1T-titanium disulfide, uniaxially strained by -2% along [11-20] / r2SCAN+D3(BJ) / unit cell dimension a: 3.396 Å / cell length c: 5.719 Å / D_calc: 3.295 g/cc / ⟨dNN⟩: 2.403 Å / shortest Ti–neighbor distance in the first coordination shell: 2.403 Å / d_max from Ti to its first coordination shell: 2.421 Å; vs measured: unstrained TiS2 (CdI2 type, P-3m1): a = 3.407, c = 5.695 Å (single crystal, X-ray diffraction), density = 3.242 g/cm³ (single crystal, measured density)
rock salt sodium fluoride (Fm-3m, No. 225), under biaxial strain of +3% in the (111) plane, other dimensions fixed / LDA / energy relative to the unstrained structure: 7.689 meV/atom / avg. in-plane stress (+ = tension): 3.740 GPa